HSE06 run on CdSnSb2, (110) film, about 14 Å thick, with Bi for the outermost Sb finished: ionization potential = 4.68 eV
r²SCAN+rVV10 run on ordered Cd0.75Zn0.25S0.5Te0.5 (P3m1, No. 156) finished: computed widest gap near the Fermi level = 0.513 eV, computed gap between filled and empty levels = 0.513 eV
HSE06 run on Zr4PtCu intermetallic (I422, No. 97), (100) surface plane, 6.6 Å film finished: density of states within about 0.2 eV of the Fermi level = 0.978 states/eV per atom
HSE06 run on HfZrAsP (P-6m2), (11-20) surface, 9.2 Å film finished: work function = 3.87 eV
SevenNet-0 (machine-learned potential) run on Pb3SSeTe (C2/m, No. 12) (remark: without LO-TO splitting) finished: highest zone-center phonon = 170 cm-1
HSE06 run on YScAl2N4 (R3m) finished: computed band gap = 1.32 eV
HSE06 run on ordered Hf0.5Ti0.5W7 (Cmmm, No. 65), neutral vacant W site (Va_W) (site 4 of 6), 32-atom cell, from the pure elements (remark: doubtful: it includes the strain energy of another functional's geometry) finished: formation energy = 4.59 eV
r2SCAN run on CsAcTe2 (cesium actinium telluride) (R-3m, No. 166), (11-20) surface plane, 4.8 Å film finished: ionization potential = 4.92 eV